reaction Ru(EtCp)2* + H* → Ru(EtCp)* + EtCpH* on Ru(0001) precovered with 5.0 H per nm², 1.59 nm² cell, EtCpH: 1-ethylcyclopentadiene; harmonic transition-state theory on r2SCAN+rVV10//rev-vdW-DF2 (remark: the same calculation in rev-vdW-DF2 missed its lab check on clean surfaces' barriers; the search may have missed a lower arrangement of the layer; only an estimate, as no saddle converged; may be too fast, as any rise to the separated fragments isn't counted); 200 °C forward rate constant per site at unit coverages, log10(k/s⁻¹) -8.7; 300 °C forward rate constant per site at unit coverages, log10(k/s⁻¹) -5.0; 400 °C forward rate constant per site at unit coverages, log10(k/s⁻¹) -2.4
the reaction Al(CH3)2Br* → Al(CH3)Br* + CH3* on Mo(111); harmonic transition-state theory on RPBE//rev-vdW-DF2; log10 of the rate constant of the forward reaction in s⁻¹ at 200 °C 6.5; log10 of the rate constant of the forward reaction in s⁻¹ at 300 °C 7.5; log10 of the rate constant of the forward reaction in s⁻¹ at 400 °C 8.2; log₁₀(k_−1/s⁻¹), reverse step, per site with θ = 1 for each reacting adsorbate, T = 300 °C 8.0; log10 of the reaction probability per gas-surface collision at 300 °C 0.0